RPA@r²SCAN gives Fe3GaN4 (P-43m) (remark: doubtful: a missing or small moment may come from starting with too little spin, or none) a ΔE_mix vs. F-43m GaN and F-43m FeN of 209.2 meV atom⁻¹.